Computed values

When the band of the rock of CH2 bonded to C and N (mixed with the rock of CH3 bonded to C; rock of NH2 bonded to Si; the lower in wavenumber of 2 such; one mode per cell) at the reacting site after the step N-H* + Hf(NEtMe)4 → N-Hf(NEtMe)3* + HNEtMe on β-Si<sub>3</sub>N<sub>4</sub>(0001) functionalized with NH<sub>2</sub> at 6.0/nm² and NH at 6.0/nm² (lateral cell size 1.5 nm²) is calculated with rev-vdW-DF2 (remark: not checked against measurements; the product may have lower forms), the I<sub>IR</sub> per cell (E ⊥ surface) is 0.9 km/mol.